{"compound": "rock-salt PbSe", "space_group": "No. 225", "system": "(0 0 1) surface plane, film 12.4 angstroms in thickness", "method": "HSE06@PBE", "ionisation energy [eV]": 4.78}